Task: estimate the DFT (PBEsol) result for cubic GaBiO3.
Answer: GH 97.44 GPa, isotropic Young's modulus in the Voigt–Reuss–Hill (VRH) scheme 249.7 GPa, elastic modulus C11 315.3 GPa, elastic modulus C12 128.0 GPa and elastic modulus C44 100.1 GPa

Task: estimate the PET-OMat-S (machine-learned potential) result for FeYO3 (space group Pm-3m).
Answer: GH 83.21 GPa, isotropic Young's modulus in the Voigt–Reuss–Hill (VRH) scheme 191.8 GPa, elastic modulus C11 225.5 GPa, elastic modulus C12 25.10 GPa, elastic modulus C44 73.47 GPa and polycrystalline Poisson's ratio ν (Hill average) 0.152

Task: estimate the SevenNet-l3i5 (machine-learned potential) result for Al7Ag3Co4 (space group P3m1).
Answer: GH 33.60 GPa, isotropic Young's modulus in the Voigt–Reuss–Hill (VRH) scheme 92.41 GPa, elastic modulus C11 159.3 GPa, elastic modulus C12 99.99 GPa, elastic modulus C13 97.49 GPa and elastic modulus C33 209.8 GPa

Task: estimate the MACE-MPA-0 (machine-learned potential) result for Al2GaN2As (space group Imm2).
Answer: GH 56.81 GPa and isotropic Young's modulus in the Voigt–Reuss–Hill (VRH) scheme 147.0 GPa

Q: What does CHGNet 0.3.0 (machine-learned potential) give for VBiBa2O6 (space group P4/mmm)?
A: The GH is 50.83 GPa, the isotropic Young's modulus in the Voigt–Reuss–Hill (VRH) scheme is 131.3 GPa, the elastic modulus C11 is 215.8 GPa, the elastic modulus C12 is 69.78 GPa, the elastic modulus C13 is 45.50 GPa and the elastic modulus C33 is 194.8 GPa.

Q: What does MACE-MPA-0 (machine-learned potential) give for NbScBa2Se6 (space group Fm-3m)?
A: The GH is 14.55 GPa, the isotropic Young's modulus in the Voigt–Reuss–Hill (VRH) scheme is 39.57 GPa, the elastic modulus C11 is 79.95 GPa, the elastic modulus C12 is 30.60 GPa, the elastic modulus C44 is 10.07 GPa and the polycrystalline Poisson's ratio ν (Hill average) is 0.360.

Q: What does MACE-MPA-0 (machine-learned potential) give for Pb2TiMnO6 (space group P4/mmm)?
A: The GH is 84.18 GPa, the isotropic Young's modulus in the Voigt–Reuss–Hill (VRH) scheme is 214.9 GPa, the elastic modulus C11 is 260.6 GPa, the elastic modulus C12 is 105.3 GPa, the elastic modulus C13 is 109.3 GPa and the elastic modulus C33 is 270.7 GPa.

Task: estimate the SevenNet-0 (machine-learned potential) result for SnRuBa2O6 (space group P4/mmm) (remark: not the ground state).
Answer: GH 68.89 GPa, isotropic Young's modulus in the Voigt–Reuss–Hill (VRH) scheme 177.1 GPa, elastic modulus C11 219.2 GPa, elastic modulus C12 89.34 GPa, elastic modulus C13 97.74 GPa and elastic modulus C33 231.2 GPa

Task: estimate the DFT (PBE) result for ordered NaTa0.5Nb0.5O3 (space group P4/mmm).
Answer: GH 107.6 GPa, isotropic Young's modulus in the Voigt–Reuss–Hill (VRH) scheme 271.2 GPa, elastic modulus C11 323.6 GPa, elastic modulus C12 169.6 GPa and elastic modulus C13 71.14 GPa

Task: estimate the PET-OMat-S (machine-learned potential) result for Ga2Al3SbAs4 (space group I-4m2).
Answer: GH 35.98 GPa, isotropic Young's modulus in the Voigt–Reuss–Hill (VRH) scheme 89.90 GPa, elastic modulus C11 113.7 GPa, elastic modulus C12 22.45 GPa, elastic modulus C13 43.13 GPa and elastic modulus C33 92.74 GPa

Q: What does MACE-MPA-0 (machine-learned potential) give for Mo3NbC2N2 (space group P3m1)?
A: The GH is 150.9 GPa, the isotropic Young's modulus in the Voigt–Reuss–Hill (VRH) scheme is 399.6 GPa, the elastic modulus C11 is 572.7 GPa, the elastic modulus C12 is 250.4 GPa, the elastic modulus C13 is 270.6 GPa and the elastic modulus C33 is 695.2 GPa.

Q: What does MACE-MPA-0 (machine-learned potential) give for Sn2Cu3Ni3 (space group Pmm2)?
A: The GH is 47.00 GPa and the isotropic Young's modulus in the Voigt–Reuss–Hill (VRH) scheme is 126.2 GPa.

Task: estimate the MACE-MPA-0 (machine-learned potential) result for Li2Co3TaO8 (space group R-3m).
Answer: GH 45.69 GPa, isotropic Young's modulus in the Voigt–Reuss–Hill (VRH) scheme 116.1 GPa, elastic modulus C11 157.7 GPa, elastic modulus C12 56.32 GPa, elastic modulus C13 37.41 GPa and elastic modulus C33 182.7 GPa

Task: estimate the SevenNet-l3i5 (machine-learned potential) result for Nb5C2N3 (space group R-3m).
Answer: GH 108.7 GPa, isotropic Young's modulus in the Voigt–Reuss–Hill (VRH) scheme 287.9 GPa, elastic modulus C11 408.9 GPa, elastic modulus C12 189.7 GPa, elastic modulus C13 215.1 GPa and elastic modulus C33 393.4 GPa

Q: What does MACE-MPA-0 (machine-learned potential) give for PdK2F4 (space group I4/mmm)?
A: The GH is 15.54 GPa, the isotropic Young's modulus in the Voigt–Reuss–Hill (VRH) scheme is 41.27 GPa, the elastic modulus C11 is 69.78 GPa, the elastic modulus C12 is 22.61 GPa, the elastic modulus C13 is 26.37 GPa and the elastic modulus C33 is 70.02 GPa.

Q: What does SevenNet-l3i5 (machine-learned potential) give for ordered CdS0.25Se0.25Te0.5 (space group P4/mmm)?
A: The GH is 23.50 GPa, the isotropic Young's modulus in the Voigt–Reuss–Hill (VRH) scheme is 62.13 GPa, the elastic modulus C11 is 89.73 GPa, the elastic modulus C12 is 44.91 GPa, the elastic modulus C13 is 39.80 GPa and the elastic modulus C33 is 94.88 GPa.